Simulation summary

1. dimerized Si0.5Ge0.5(100) (2×1) with one Cl adsorbed on every dimer atom, one impact of a neutral 50 eV Kr atom, incident along the normal, on a line that passes 0.53 Å from Cl 2.0 Å above the top and 1.22 Å from Ge at the top, slab at 0 K: r²SCAN (remark: not checked against measurements; the slab is thin for this impact; a longer run might end differently; one trajectory, not a mean) lasting energy change (of the relaxed slab and whatever left it, at rest, over the untouched slab and the free projectile) 5.30 eV
2. bimolecular gas-phase exchange AlH2Cl + BH3 → AlH3 + BH2Cl: ωB97M-V//ωB97X-D3(BJ) (remark: not checked against measurements) reaction enthalpy at 298 K 64.2 kJ/mol, Gibbs energy of reaction at 100 °C and 1 bar 64.1 kJ/mol, Gibbs energy of reaction at 200 °C and 1 bar 64.2 kJ/mol, Gibbs energy of reaction at 300 °C and 1 bar 64.3 kJ/mol, Gibbs energy of reaction at 400 °C and 1 bar 64.3 kJ/mol
3. aqueous-phase H2O2 oxidation of the Si(SiH3)2(OH)-SiH3 cluster model of Si at its Si-Si bond, 4 further explicit waters, etchant at 1 mol/L, multistep oxidation: ωB97M-V/SMD//B3LYP-D4 (remark: this method missed its lab check) Gibbs energy barrier at 25 °C (largest rise from the reactants or any minimum reached first) 92.0 kJ/mol, log10 of the Eyring rate per bond in s⁻¹ (25 °C, 1 mol/L of etchant) -3.3, log10 of the second-order Eyring rate constant per bond in L mol⁻¹ s⁻¹ (25 °C, dilute limit) -3.3
4. non-crystalline In–Ga–Zn oxide with [In]:[Ga]:[Zn] = 2:1:3, In atom (neighbours O at 2.07, 2.11, 2.12, 2.22 and 2.52 Å; nearest metal Zn at 3.02 Å; 3.57 Å from the defect) at an O vacancy (charge +2; the missing O was bonded to 3 In and 1 Zn; nearest metals In at 2.1 Å, In at 2.4 Å, In at 2.7 Å, Zn at 2.8 Å and Zn at 3.4 Å): r²SCAN (remark: not checked against measurements; a learned potential made the glass; includes a lasting rearrangement of the glass; without the cell's charged background, about 0.2 eV higher per unit of positive charge; with the core hole its sign may differ) initial-state In 1s binding-energy shift (relative to its element's mean in the defect-free film) 0.57 eV, initial-state In 1s binding-energy shift (relative to the same atom without the defect) 0.32 eV